Calculated properties

At the PET-MAD-S 1.6 (machine-learned potential) level, BeZrSi (P63/mmc) ((11-20) biaxial strain, ε_∥ = -3%, ε_⊥ = 0) shows a lowest optical phonon frequency at Γ (imaginary shown as negative) of 198.5 cm-1.